Computed values

Calculations on SrAgVTe3 (P21/m) with DFT (PBEsol) yield a lowest zone-center optical phonon frequency (negative if imaginary) of 40.10 cm⁻¹.
With PET-OMAD-S (machine-learned potential), we obtain for TiPdZnAl (F-43m) a lowest zone-center optical phonon frequency (negative if imaginary) of 115.6 cm⁻¹.
Calculations on CrFe5Al4 (P4/mmm) with PET-OMat-S (machine-learned potential) yield a lowest zone-center optical phonon frequency (negative if imaginary) of 103.5 cm⁻¹.
With MEAM (force field), we obtain for Pt3Cu4 (R3m) a lowest zone-center optical phonon frequency (negative if imaginary) of 34.07 cm⁻¹.
With rVV10, we obtain for CoPt3Se8 (R-3m) a lowest zone-center optical phonon frequency (negative if imaginary) of 77.00 cm⁻¹.
Calculations on Sc3AgAl3Ge2 (P-62m) with PET-OMat-S (machine-learned potential) yield a lowest zone-center optical phonon frequency (negative if imaginary) of 94.00 cm⁻¹.
With EAM (force field), we obtain for L12 AgCu3 a lowest zone-center optical phonon frequency (negative if imaginary) of 128.4 cm⁻¹.
Calculations on MgLaYAl (F-43m) with MACE-MPA-0 (machine-learned potential) yield a lowest zone-center optical phonon frequency (negative if imaginary) of 120.2 cm⁻¹.
Calculations on CoPt (P-3m1) with EAM (force field) yield a lowest zone-center optical phonon frequency (negative if imaginary) of 61.99 cm⁻¹.
Calculations on CaLaAgSe3 (P2_1/m) with MACE-MPA-0 (machine-learned potential) yield a lowest zone-center optical phonon frequency (negative if imaginary) of 42.71 cm⁻¹.
Calculations on Y2GeSb (Cmcm) with DFT (PBEsol) yield a lowest zone-center optical phonon frequency (negative if imaginary) of 47.77 cm⁻¹.
With PET-MAD-S 1.6 (machine-learned potential), we obtain for Ge9C (Imm2) a lowest zone-center optical phonon frequency (negative if imaginary) of 70.93 cm⁻¹.
Calculations on MgScS2 (R-3m) with DFT (PBEsol) yield a lowest zone-center optical phonon frequency (negative if imaginary) of 207.2 cm⁻¹.
Calculations on MnFe4Ni (Amm2) with r2SCAN meta-GGA (remark: doubtful) yield a lowest zone-center optical phonon frequency (negative if imaginary) of 121.5 cm⁻¹.
Calculations on Ti4MoIr5 (P4/mmm) with PET-OMAD-S (machine-learned potential) yield a lowest zone-center optical phonon frequency (negative if imaginary) of 39.28 cm⁻¹.
Calculations on Cd5SSe2Te2 (Cm) with PET-MAD-S 1.6 (machine-learned potential) yield a lowest zone-center optical phonon frequency (negative if imaginary) of 31.38 cm⁻¹.
Calculations on Cd2Hg2STe3 (R3m) with DFT (PBEsol) yield a lowest zone-center optical phonon frequency (negative if imaginary) of 18.03 cm⁻¹.
With DFT (PBEsol), we obtain for RbNbCl6 (R-3) a lowest zone-center optical phonon frequency (negative if imaginary) of 39.97 cm⁻¹, an average high-frequency dielectric constant of 3.786, a long-wavelength index of refraction (isotropic average) of 1.946 and a birefringence Δn (n_e − n_o) of 0.005.
Calculations on Fe5Al2 (R-3m) with DFT (PBEsol) yield a lowest zone-center optical phonon frequency (negative if imaginary) of 161.2 cm⁻¹.
Calculations on Mg2Pb2Se3Te (P1) with DFT (PBEsol) (remark: doubtful: it relaxed to a cell whose proportions differ from the given one's by over 8%) yield a lowest zone-center optical phonon frequency (negative if imaginary) of 48.18 cm⁻¹.
Calculations on Ti4Ru5Si (P4/mmm) with DFT (PBEsol) yield a lowest zone-center optical phonon frequency (negative if imaginary) of 69.72 cm⁻¹.
Calculations on NbPd (P4/mmm) with DFT (PBEsol) yield a lowest zone-center optical phonon frequency (negative if imaginary) of 146.8 cm⁻¹.
Calculations on Nb6Mo5Ru (Immm) with DFT (PBEsol) yield a lowest zone-center optical phonon frequency (negative if imaginary) of 138.1 cm⁻¹.
With MACE-MPA-0 (machine-learned potential), we obtain for HfTa2Ge2 (P4/mbm) a lowest zone-center optical phonon frequency (negative if imaginary) of 68.65 cm⁻¹.
Calculations on Zr4Sb2AsP (P-3m1) with DFT (PBEsol) yield a lowest zone-center optical phonon frequency (negative if imaginary) of 93.93 cm⁻¹.
With rVV10, we obtain for InGaSe2 (Pmm2) a lowest zone-center optical phonon frequency (negative if imaginary) of 16.98 cm⁻¹.
With DFT (PBEsol), we obtain for CoCuAl2 (Fm-3m) a lowest zone-center optical phonon frequency (negative if imaginary) of 158.5 cm⁻¹.
Calculations on WMn2Ga (P4/mmm) with r2SCAN meta-GGA (remark: doubtful) yield a lowest zone-center optical phonon frequency (negative if imaginary) of 139.2 cm⁻¹.
With DFT (PBEsol), we obtain for Ti2V2C3N (R-3m) a lowest zone-center optical phonon frequency (negative if imaginary) of 170.2 cm⁻¹.
With MACE-MPA-0 (machine-learned potential), we obtain for HfAuAl (P-62m) a lowest zone-center optical phonon frequency (negative if imaginary) of 61.44 cm⁻¹.
With SevenNet-0 (machine-learned potential), we obtain for V5W4Ru (P4/mmm) a lowest zone-center optical phonon frequency (negative if imaginary) of 34.32 cm⁻¹.
Calculations on IrNi2Sb6 (P-31m) with MACE-MPA-0 (machine-learned potential) yield a lowest zone-center optical phonon frequency (negative if imaginary) of 70.13 cm⁻¹.